First-principles data

InNiF6 [R-3], no spin
functional: DFT (LDA)
calculated band gap: 0.00 eV

Zr4Au4AlGa3 [P-43m], +2% uniaxial strain along [001]
functional: DFT (r2SCAN)
onset of strong absorption (10 per μm): 1.382 eV
reflectance at 589 nm: 52.92 %
refractive index at 589 nm: 5.215
extinction coefficient at 589 nm: 2.384
refractive index at 193 nm: 1.621
extinction coefficient at 193 nm: 2.056

Ba2LuScAu2Te6 [C2/m]
functional: DFT (r2SCAN)
hole mass (harmonic mean over directions): 0.278 m_e

Hf-Co-Ni compound HfCoNi4 [F-43m]
functional: DFT-PBEsol
volume: 11.9 Å³/atom

SbGa3Se4Te2 [Cm], +0.8% uniaxial deformation along [100]
functional: DFT (r2SCAN)
remark: doubtful: the differences between the cells may be largely numerical noise or rounding
electron effective mass: 0.57 m_e

InGaNAs [Pmm2]
functional: DFT (r2SCAN)
lattice constant a: 3.704 Å
lattice constant b: 3.787 Å
lattice constant c: 16.12 Å
density: 6.027 g/cm³
mean distance to the nearest neighbour: 2.215 Å

Ti-Ga compound Ti3Ga4 [Immm], -1% uniaxial deformation along [100]
functional: PET-OMAD-S (machine-learned potential)
volume: 15.4 Å³/atom

platinum sesquisulfide [R-3m], external pressure of 4.5 GPa
functional: MVS
density of states within about 0.2 eV of the Fermi level: 0.209 states/eV per atom